[PBEsol + non-self-consistent spin-orbit coupling on rescaled r²SCAN geometries] Al3Ir [P63/mmc] (remark: not checked against measurements): bulk ballistic conductance per unit area along [1-100] at room temperature = 0.261 ×10¹⁵ S/m²
[RPBE on rescaled r²SCAN geometries] Ni2Al3 [P-3m1] (remark: not checked against measurements): bulk ballistic conductance per unit area along [1-210] at room temperature = 0.576 ×10¹⁵ S/m²